Calculated properties

## glassy Si72C28 (2.301 g/cc)
r2SCAN+rVV10 results
remark: a learned potential made the glass
pressure: -7.2 GPa

## glassy Si57N43 (2.510 g/cc)
r2SCAN+rVV10 results
remark: a learned potential made the glass
pressure: -4.8 GPa

## glassy B68N32 (3.021 g/cc)
r2SCAN+rVV10 results
remark: a learned potential made the glass
pressure: 9.7 GPa

## glassy Si64N9H27 (2.093 g/cc)
r2SCAN+rVV10 results
remark: a learned potential made the glass
pressure: 1.2 GPa